formula & system & method & remark & onset energy of the oxygen K-edge NEXAFS spectrum at the 0.25 Mb level [eV] & O K-edge XAS centroid (528–548 eV) [eV] & energy of the 1st of 4 peaks in the oxygen K-edge X-ray absorption spectrum [eV] & photon energy of O K-edge absorption peak 2 of 4 [eV] & O K-edge absorption peak energy (3rd of 4 peaks) [eV] & O K-edge XAS peak position (4th of 4 peaks) [eV] \\
\hline
glassy InGaZnO$_{4}$ & O atom (neighbours Ga at 1.89 Å (which has 6 O), In at 2.11 Å (5 O), In at 2.26 Å (4 O); 2.88 Å from the defect) at an O vacancy (charge 0; the missing O was bonded to 2 In and 1 Ga; nearest metals Ga at 1.7 Å, In at 1.9 Å, In at 2.7 Å, In at 3.5 Å and In at 3.6 Å), 1 eV broadening, energy scale calibrated to ZnO's measured peak & LAK with a full core hole on r2SCAN geometries & such values missed their lab check; a learned potential made the glass & 530.86 & 538.34 & 531.9 & 534.5 & 538.3 & 540.7 \\